Compound	Symmetry	Theory	Net moment [μB/atom]
EuPdAgAs₂	P4/nmm	DFT (PBE)	1.36